{"formula": "CdHgS2", "sg": "P-6m2", "xc": "HSE06@PBE", "computed VBM–CBM gap [eV]": 0.99}
{"formula": "ZrPtSi2", "sg": "No. 26", "xc": "PBE", "DOS within ~0.2 eV of EF [states/eV per atom]": 0.495}
{"formula": "GaTaCGe", "sg": "No. 156", "case": "pressurized to 1.5 GPa", "xc": "PBEsol", "remark": "doubtful: the result may have an error that comes from the set-up or the analysis", "Ta-site bond distance averaged over the first neighbor shell [Å]": 2.544}
{"formula": "Na2InAl", "sg": "F-43m", "xc": "r2SCAN", "DOS within ~0.2 eV of EF [states/eV per atom]": 0.118}